Calculated properties

gaseous Ag(CNMe), name: (methyl isocyanide)silver by ωB97M-V without VV10//ωB97X-D3(BJ) (remark: not checked against measurements) → orientationally averaged static electronic polarizability 16.4 Å³
single SnS2 sheet placed on a single polar sheet of CuInP2Se6, √3×√3/1×1 supercell, twist angle 30°, polar layer strained to match, its polarization pointing away from SnS2, which is on its Cu-free side by HSE06-D3(BJ) on r2SCAN+rVV10 geometries (remark: not checked against measurements) → electrostatic potential jump across the slab, top minus bottom vacuum -0.431 V